Computed values

When MnCo3Al2 [P-3m1] (+3% uniaxial strain along [0001], other dimensions held) is calculated with AM05, the calculated band gap Eg is 0.0 eV.
We ran r²SCAN+rVV10 on ScGe2SbTe5 [P3m1] and found that its calculated band gap Eg is 0.4 eV.
We ran HSEsol+SOC on In3Ag2Co2Sb3 [P3m1] (-2.4% uniaxial strain along [1-100]) and found that its calculated band gap Eg is 0.0 eV.
We ran optB88-vdW on Ta3WTi2C6 [P-3m1] (-0.5% uniaxial strain along [11-20]) and found that its calculated band gap Eg is 0.0 eV.
When Pb2SiC [R3m] is calculated with r2SCAN, the calculated band gap Eg is 0.0 eV.
When MgNbFeAl [F-43m] (on the lattice of MgNbRuAl) is calculated with HSE06, the calculated band gap Eg is 0.9 eV.
When Mn5V3 [Cmmm] (on the lattice of Mo5V3) is calculated with PBEsol (remark: doubtful), the calculated band gap Eg is 0.0 eV.
When Hf9Cd3CN2 [P-3m1] (on the lattice of Ti9Cd3CN2) is calculated with HSE06, the calculated band gap Eg is 0.0 eV.
When body-centered cubic Sn (at 1.5 GPa) is calculated with HSE03, the calculated band gap Eg is 0.0 eV. In the lab, Sn (α) at ambient pressure shows a band gap of 0.0 eV (300 K, direct).
We ran LDA on Na3LiS4 [Amm2] and found that its calculated band gap Eg is 1.6 eV.
When CsKCu2C4 [P4/mmm] (on the lattice of KRbCu2C4) is calculated with HSE06, the calculated band gap Eg is 2.7 eV.
We ran HSE06 on Na2ZnBr4 [Cmmm] (+2% biaxial strain in the (001) plane, other dimensions held) and found that its calculated band gap Eg is 4.4 eV.
When Ta2Co3NiSi6 [R3m] (at 9 GPa) is calculated with vdW-DF-C09, the calculated band gap Eg is 0.0 eV.
We ran PBEsol on Zr2Zn3Al3 [Pmmm] (+1.5% biaxial strain in the (100) plane, other dimensions held) and found that its calculated band gap Eg is 0.0 eV.
We ran HSE12s+SOC on Zn2GaMg [Pmma] and found that its calculated band gap Eg is 0.0 eV.
We ran r2SCAN on In2Ga5P7 [R3m] and found that its calculated band gap Eg is 1.3 eV.
We ran PBEsol on Sc5Fe4Pd [P4/mmm] and found that its calculated band gap Eg is 0.0 eV.
We ran HSE06 on TaNb4TiC3 [Cm] and found that its calculated band gap Eg is 0.0 eV.
When Al2TeS [P4/mmm] (on the lattice of Ga2TeS) is calculated with WC, the calculated band gap Eg is 0.0 eV.
When NbSeTe [P1] is calculated with rev-vdW-DF2, the calculated band gap Eg is 0.0 eV.
We ran r²SCAN+SOC on Lu2AsTe [P-3m1] and found that its calculated band gap Eg is 0.0 eV.
We ran HSE12s on MoNi7 [P-6m2] (+0.5% biaxial strain in the (0001) plane) and found that its calculated band gap Eg is 0.0 eV.
When Hg3Zn3Se4Te2 [Cm] (+1.6% biaxial strain in the (100) plane) is calculated with vdW-DF-C09, the calculated band gap Eg is 0.0 eV.
We ran revTPSS on Mo4GaGeC2 [P-6m2] (-4.5% uniaxial strain along [0001]) and found that its calculated band gap Eg is 0.0 eV.